Computed values

[RPBE//r2SCAN+rVV10] hydroxylated α-cristobalite SiO2(101) with 4.9 single silanols per nm², reaction O-H* + SbBr3 → O-SbBr2* + HBr (first ligand exchange), in-plane supercell area 1.63 nm² (remark: not checked against measurements): ΔE_ads before reaction (negative if bound) = 0.12 eV, reaction energy from separated reactants to separated products = 0.77 eV, reaction energy for the lowest-energy site found, between separated reactants and separated products = 0.68 eV, reaction energy excluding product desorption (separated reactants to adsorbed products) = 0.66 eV, ΔE_des of the gaseous product = 0.11 eV
[RPBE//r2SCAN+rVV10] Ge(100)-(2×1) slab fully I-capped at the dimers, one I per dimer atom, etch step (*Ge)2(*GeI)GeI + HF(g) → (*Ge)2GeIF + *GeHI (HF breaking the Ge-Ge dimer bond), 1.28 nm² slab cell (remark: not checked against measurements): adsorption energy of the reactant in the initial state, negative when bound = -0.07 eV, reaction energy from the separated reactants to the product = 1.46 eV, reaction energy from the separated reactants to the product, at the best site found = 1.36 eV
[RPBE//r2SCAN+rVV10] 2×1-reconstructed Si(001) with rebonded SB steps, otherwise H-terminated, reaction SiCl4(g) → SiCl3* + Cl* (dissociative adsorption) at two neighbouring rebonded atoms at a step's foot (bare Si and bare Si), in-plane supercell area 4.73 nm² (remark: not checked against measurements): ΔE_ads before reaction (negative if bound) = 0.23 eV, reaction energy relative to the separated reactants = -1.89 eV
[RPBE//r2SCAN+rVV10] Si0.5Ge0.5(100)-(2×1), with one H on each dimer atom, etch step (*Ge)2(*SiH)Ge• + CH3F(g) → (*Ge)2(*SiH)GeF + CH3(g) (the dangling bond taking F from CH3F), 1.22 nm² cell (remark: not checked against measurements; one random arrangement of the alloy): energy of adsorption before reaction (negative = favourable) = 0.16 eV, reaction energy from separated reactants to separated products = 0.15 eV, final-state energy relative to the separated reactants (products still adsorbed) = 0.43 eV, E_des of the gaseous product = -0.28 eV